Compound & Symmetry & Method & Formation energy [eV per atom] \\
\hline
Ni12ZrHf11 & Imm2, no. 44 & r²SCAN & -0.50 \\
Al4RhRa & Pmma, no. 51 & GGA-PBEsol & -0.46 \\
Ca2Sr3As2Te2 & R-3m, no. 166 & r2SCAN+rVV10 & -1.68 \\
CrCa3O5 & P4/nmm, no. 129 & r2SCAN+U & -2.90 \\
Ir2Re & Cmcm, no. 63 & r²SCAN & -0.25 \\
Al4ThC4 & P2/m, no. 10 & r²SCAN & -0.15 \\
Ba4Mn3Po(PO4)8 & P-1 & r2SCAN+U & -2.58 \\
In2GeS2 & P-3m1, no. 164 & optB86b-vdW & -0.43 \\